| Compound | System | Theory | Remark | Average Bader charge, before surface modification, on surface In atoms that receive 2 added F [e] | Mean Bader charge of surface In bonded to 2 added F, after modification [e] | pre-modification average In–P back-bond distance (bonds that remain unbroken) at surface In sites that bind 2 added F [Å] | dbb(In–P), mean over intact back bonds, after modification, surface In bonded to 2 added F [Å] |
|---|---|---|---|---|---|---|---|
| InP(110) + 5.4 F/nm² (adsorbed on the bare surface) | surface unit cell of 1.47 nm² | r2SCAN+rVV10 | a rebuilt layer, which a real surface needn't reach | 0.90 | 1.30 | 2.544 | 2.515 |